First-principles data

formula & symmetry & case & method & remark & formation enthalpy [eV] \\
\hline
ScGeBiTe$_4$ & - & neutral bismuth on the scandium site (Bi$_{Sc}$) in a sheet, relative to the pure elements, supercell of 28 atoms & r²SCAN & - & 2.62 \\
InGa$_3$Al$_2$N$_6$ & #8 & neutral nitrogen self-interstitial (N$_{i}$), relative to the pure elements, supercell of 24 atoms & LDA & doubtful: it includes the strain energy of another functional's geometry & 2.95 \\
ordered AlP$_{0.75}$As$_{0.25}$ & #160 & neutral arsenic vacancy (V$_{As}$), relative to the pure elements, supercell of 32 atoms & PBE & - & 3.76 \\
BaFe$_2$Al$_9$ & #191 & neutral aluminum vacancy (V$_{Al}$) (10-fold site), relative to the pure elements, supercell of 24 atoms & PET-OMat-S (machine-learned potential) & - & 1.91 \\